Computed values

Ti2Hf3C2N3 (R-3m), neutral nitrogen vacancy (next to 6 Hf), 40-atom cell, from the pure elements
functional: PBEsol
formation energy E_f: 3.3 eV

MgScCu2Ga2 intermetallic (P-3m1), (11-20) face, 10.6 Å film
functional: PBEsol
work function: 4.2 eV